Computed values

SiC2N4 (space group Pn-3m, No. 224) was studied in HSE06, where its unit-cell edge length a equals 6.636 angstrom. Within GW (G₀W₀@r2SCAN), AlGa2PAs2 (010) (space group Imm2, No. 44) (5.9 Å thick film) is found to have a calculated direct band gap of 1.871 eV. Within PBEsol, a neutral As interstitial in zinc-blende AlAs (space group F-43m) (32-atom cell, Al-rich) is found to have an energy of formation of 4.11 eV. Mn substituting for Co in CoAg (space group R-3m) (1 in 16) was studied in HSE06, where its largest local spin magnetic moment μ_spin equals 4.166 μ_B. The neutral germanium vacancy (site 4 of 7) in SnGe7SeTe7 (space group P1, No. 1) (32-atom cell, chemical potentials of the pure elements) was studied in HSE06 (remark: doubtful: it includes the strain energy of another functional's geometry), where its energy of formation equals 0.01 eV. Within MACE-MPA-0 (machine-learned potential), Al3IrMg2 (space group P63/mmc, No. 194) is found to have a C44 of 63.16 GPa, a Poisson's ratio (Voigt–Reuss–Hill average) of 0.253, an isotropic aggregate V_P of 5.661 km/s, an aggregate shear-wave velocity V_S of 3.254 km/s and a Debye characteristic temperature from elastic data of 420.1 K. Within HISS, a free-standing 2D crystal of ZrHf3S2Se6 (space group Pm, No. 6) (2-layer stack) is found to have an electron affinity (EA) of 5.00 eV. HfZn3Al3 (space group R-3m) was studied in HSEsol, where its incompressibility equals 89 GPa. GaInCa3 (001) (space group Cmcm, No. 63) (5.3 Å thick film) was studied in HSE06 (remark: doubtful: it includes the strain energy of another functional's geometry), where its surface energy equals 0.60 J/m2. Within HSE06, the (010) surface of Sr2LuBiO6 (space group P21/c) (8.9 Å film) is found to have a mean nearest-neighbor separation of 2.128 angstrom, a slab thickness between the outermost nuclei of 7.876 angstrom and a min. internuclear distance of 1.985 angstrom. Within r2SCAN, manganese substituting for magnesium in Fe4TiMg (space group F-43m, No. 216) (substituted fraction x = 1/4) (remark: doubtful) is found to have a density of states within about 0.4 eV of the Fermi energy of 0.739 states/eV per atom, an electron spin polarization in an energy window around E_F of -43.07 %, a net magnetic moment of the simulation cell (spin only) of 34.34 μ_B and a largest local spin magnetic moment μ_spin of 3.662 μ_B. Within HSE06, Cd4MgS2Te3 (space group R3m, No. 160) is found to have a calculated direct band gap of 0.973 eV. A (110) thin film of AuMgSr2 (film thickness ~8 Å, plane indexed on the ordered lattice, Ag replacing the outermost Au atoms) was studied in r2SCAN, where its calculated band gap E_g equals 0.00 eV. Silicon substituting for manganese in Heusler GaMnCo2 (space group Fm-3m, No. 225) (substituted fraction x = 1/8) was studied in PBEsol+DMFT, where its max. long-lived d moment (PM state) equals 3.357 μ_B and its maximum instantaneous local moment of a d shell equals 3.554 μ_B. Hafnium substituting for tin in SnSb2Te4 (space group R-3m, No. 166) (substituted fraction x = 1/4) was studied in r2SCAN, where its calculated largest energy gap near the Fermi level equals 0.478 eV and its calculated energy separation between the highest filled and lowest empty states equals 0.000 eV. Within HSE06, Ti substituting for Ru (site 2 of 2) in 6H-BaRuO3 (space group P63/mmc) (1 in 6) (remark: doubtful: the cells may be in different spin or electronic states, so their differences needn't come from the stated change) is found to have a substitutional energy of -9.79 eV.